Simulation summary

crystal & space group & system & theory & relative energy of the α-NaFeO2-type form [meV per atom] \\
\hline
chalcopyrite ZGP & I$\bar{4}$2d, #122 & - & r2SCAN+rVV10 & 385 \\
chalcopyrite magnesium silicon arsenide & - & - & DFT (r2SCAN) & 271 \\
chalcopyrite zinc tin phosphide & I$\bar{4}$2d, #122 & - & DFT (r2SCAN) & 329 \\
copper mercury telluride (CuHgTe$_2$) & I$\bar{4}$2d, #122 & type: NaFeO2 & DFT (r2SCAN) & 120 \\
MgBeTe2 & I-42d & - & r2SCAN+rVV10 & 312 \\
chalcopyrite MgSnP$_2$ & - & - & DFT (r2SCAN) & 190 \\